| formula | system | method | remark | result |
|---|---|---|---|---|
| fluorinated rutile GeO2(110), with 5.6 terminal F and 5.6 bridging F per nm² | etch step *GeF2 + HF(g) → *GeF2-F + H (on 1 O) (HF splitting its H-F bond), at a site with one Ge that starts bonded to O at 1.84, O at 1.84, O at 1.86, O at 1.86, F at 1.92 and F at 1.92 Å, 1.07 nm² cell | r2SCAN+rVV10 | other bonds change too; sensitive to the slab's thickness; the product isn't quite the equation's | zero-point correction to the reaction energy (from the separated reactants to the product) 0.15 eV |
| 4H-SiC(0001), with one H on each top Si atom | etch step (*C)SiH3 + H(g) → *C• + SiH4(g) (H• breaking the last Si-C back bond, from the Si side; once the site has reacted with 2 H2), 0.98 nm² cell | r2SCAN+rVV10 | may include the relief of strain in an etched pit; on the hexagonally stacked one of this polytype's two terraces; other bonds change too | zero-point correction to the reaction energy (from the separated reactants to the separated products) 0.09 eV |
| Nb(110) with 4.9×10¹⁴ cm⁻² Cl adsorbed on the terrace | etch step *NbCl2 + *Cl → NbCl3(g) (the Nb is an adatom, and takes Cl from the terrace), 1.23 nm² surface cell | r2SCAN+rVV10 | the open-shell product is less sure | zero-point correction to the reaction energy (to the separated products) -0.05 eV |
| beta-Si3N4 (0001) surface, 6.0 NH2/nm² + 6.0 NH/nm² | reaction N-H* + N-SiHCl2* → (N)2SiHCl* + HCl (later ligand exchange; following N-H* + SiHCl3 → N-SiHCl2* + HCl; the grafted Si is bonded to one NH of the surface), 1.50 nm² surface cell | r2SCAN+rVV10 | - | zero-point correction to the reaction energy (to the separated products) -0.15 eV |